Rb2TeSe2 (Cmc21) by r2SCAN meta-GGA (remark: doubtful) -> mean electron effective mass 0.52 m_e
FrGaS2 (C2/c) by DFT (PBEsol) -> mean electron effective mass 0.26 m_e
C2N2H5Cl (Cmc2_1), free-standing 2D crystal, thickness 1 layer by rSCAN -> mean electron effective mass 3.45 m_e
Bi4Sb2Se4Te5 (Cm), free-standing 2D crystal, 2-layer by rVV10 -> mean electron effective mass 0.10 m_e
ThOHCl (R-3m) by r²SCAN+D3(BJ) (remark: doubtful) -> mean electron effective mass 3.87 m_e
Sc3NO3 (P21/m) by r²SCAN+D3(BJ)-ATM -> mean electron effective mass 0.47 m_e
Fr2NaAsBr6 (Fm-3m) by HSE06 hybrid DFT -> mean electron effective mass 0.40 m_e
Cs2K2ZnBi2 (R-3m) by DFT (PBEsol) -> mean electron effective mass 0.20 m_e